Computed values

We ran DFT-PBEsol on Al₃Ir₃Si (space group R-3m) and found that its volume is 14.6 Å³/atom.
When Co₃Cr₂ (space group I4/mmm) is calculated with DFT-PBEsol, the volume is 10.3 Å³/atom.
When ordered In₀.₂₅Al₀.₇₅P (space group Amm2) (biaxially strained by +2% in the (100) plane) is calculated with GFN1-xTB (tight binding), the volume is 23.3 Å³/atom.
We ran DFT-PBEsol on TaTi₃C₃ (space group Cmcm) and found that its volume is 11.4 Å³/atom.
When GeSn₆C (space group R3m) is calculated with DFT (r2SCAN), the volume is 29.7 Å³/atom.
When PbGe₃Te₄ (space group Pm) is calculated with PET-OMat-S (machine-learned potential), the volume is 30.4 Å³/atom.
We ran DFT (r2SCAN) on Be2Cd3SSe4 (space group I-4m2) (+1.5% biaxial strain in the (001) plane) and found that its volume is 23.4 Å³/atom.
When Al₃Ni₂Cr (space group P4/mmm) (biaxially strained by -2% in the (001) plane) is calculated with MACE-MPA-0 (machine-learned potential) (remark: not the ground state), the volume is 12.6 Å³/atom.
When TaIrCo4 (space group F-43m) is calculated with DFT-PBEsol, the volume is 12.0 Å³/atom.
We ran DFT-PBEsol on Co5PdCu2 (space group R3m) and found that its volume is 11.3 Å³/atom.
When Ga₄NP₃ (space group P3m1) (-1% [1-100] uniaxial strain) is calculated with DFT (LDA), the volume is 17.7 Å³/atom.
When AlWTiC (space group P-6m2) is calculated with DFT-PBEsol, the volume is 13.2 Å³/atom.